Simulation summary

## CaRhGe3 (space group No. 107), Cd_Ca, 1 in 5
DFT (PBEsol) results
density of states within about 0.4 eV of the Fermi level: 0.371 states/eV per atom

## Tl2Cr2PbO8 (space group No. 166), Ge_Cr, 1 in 4
MS-B86bl results
calculated widest gap near the Fermi level: 0.871 eV
calculated gap between filled and empty levels: 0.871 eV